DFT-PBE gives IMgN3Zr2 in P4/mmm a density of states within about 0.2 eV of the Fermi energy of 0.223 states/eV per atom.
PBE+D3(BJ) gives ordered SnS1.5Te0.5 in P3m1 a density of states within about 0.2 eV of the Fermi energy of 0.375 states/eV per atom.
rVV10 gives AsGa in P63/mmc (remark: doubtful) a density of states within about 0.2 eV of the Fermi energy of 0.181 states/eV per atom.
RPBE+U predicts that Ba2CdHgO4 in P4/mmm has a density of states within about 0.2 eV of the Fermi energy of 0.144 states/eV per atom.
AM05 predicts that Co4HfSi4Zr in Cmmm (ε_[010] = -1.5%, uniaxial) has a density of states within about 0.2 eV of the Fermi energy of 0.565 states/eV per atom.
DFT-r2SCAN gives B2 AlRu ((001)-plane biaxial strain: +1.2%) a density of states within about 0.2 eV of the Fermi energy of 0.765 states/eV per atom, a ⟨vF⟩ of 5.714 10⁵ m/s, a strain-induced change in total energy of 3.943 meV atom⁻¹ and a mean biaxial stress (tension positive) of 4.174 GPa.
DFT-PBEsol gives ReSSe in P-6m2 a density of states within about 0.2 eV of the Fermi energy of 0.838 states/eV per atom.
DFT-PBE gives ScTa2V in Pmm2 a density of states within about 0.2 eV of the Fermi energy of 1.131 states/eV per atom and a ⟨vF⟩ of 3.001 10⁵ m/s.
DFT (LDA) predicts that AlLa2O6Ru in P4/mmm (at 6 gigapascals) has a density of states within about 0.2 eV of the Fermi energy of 0.339 states/eV per atom.
DFT-PBE gives GeP4Si2Zn in I-4 a density of states within about 0.2 eV of the Fermi energy of 0.243 states/eV per atom.
rSCAN gives TaNb4CN4 in P3m1 a density of states within about 0.2 eV of the Fermi energy of 0.289 states/eV per atom.
DFT-PBEsol gives Mo3NbTa in R3m a density of states within about 0.2 eV of the Fermi energy of 0.529 states/eV per atom.